r²SCAN+rVV10//rev-vdW-DF2 gives the reaction RuCl2(CO)3* + H* → RuCl(CO)3* + HCl* on Ru(0001) (remark: this method puts whole depositions too far uphill) a reaction energy (each species adsorbed separately) of 1.15 eV.
r²SCAN on HSE06 geometries gives W on In's site next to a vacancy of Ga in InGaZnO4 in P2/m (Ga and Zn ordered in rows, charge +2, spin 1, on the In site with 6 O at a mean 2.19 Å, about C1 symmetry, nucleus: O with 1 Ga at 1.88 Å and 1 Zn at 1.98 Å, 3.6 Å from the atom with the most spin) (remark: in a test radical the isotropic part was over 25% off the all-electron value) an isotropic ¹⁷O hyperfine coupling a of -44.7 MHz and an axial ¹⁷O hyperfine coupling b (A∥ = a + 2b) of -54.1 MHz.
transition-state theory on HSE06-D3(BJ)//r²SCAN+rVV10 predicts that the reaction O-H* + Si2Cl6 → O-Si(SiCl3)Cl2* + HCl at a full inhibitor layer of (dimethylamino)trimethylsilane (bound by SiMe3(NMe2) + H* → SiC3H9* + C2H7N; 0.7 per nm²) on methylated amorphous SiO₂ with 2.8 Si-CH₃/nm² and 1.4 OH/nm² (model of SiOCH) (1.45 nm² cell, gas at 10 Pa) (remark: not checked against measurements; one patch of a glass that a learned potential made; the slab may have a lower form; with estimated vibrations) has a log10 of the net rate per site in s⁻¹, ignoring competing reactions (250 °C) of -9.5, a log10 of the net rate per site in s⁻¹, ignoring competing reactions (400 °C) of -7.7 and a log10 of the net rate per site in s⁻¹, ignoring competing reactions (550 °C) of -6.6.
r²SCAN+rVV10 predicts that a Pca2_1 HfO₂ (101) slab in vacuum (8 cation layers) (polar axis c, with 1 HCl taken up on each face per 36 Å² cell) (remark: not checked against measurements) has an energy of the crystal that it was cut from relative to the bulk monoclinic (P21/c) phase of 44.8 meV per cation.
LAK + Landauer transport predicts that the Σ41 (443)[1-10] symmetric tilt grain boundary in bcc Mo (remark: the same calculation in r2SCAN missed its lab check) has a specific resistance of 0.962 fΩ m², a mean electron reflection probability of 52.7 % and a Landauer conductance per area of 0.5479 ×10¹⁵ S/m².
HSE06-D3(BJ)//r²SCAN+rVV10 with a ωB97M-V cluster correction gives the reaction SiHCl3(g) + H* → SiHCl2* + HCl(g) (exchange with a surface group; the two bonds swap partners) at a surface Si atom on hydrogen-terminated Si(111) surface (1.15 nm² cell) (remark: not checked against measurements) an adsorption energy before reaction (negative if bound) of -0.34 eV, a reaction energy (from the separated reactants to the separated products) of 0.53 eV, a reaction energy (from the separated reactants to the adsorbed products, before desorption) of 0.32 eV and a desorption energy of the gaseous product of 0.21 eV.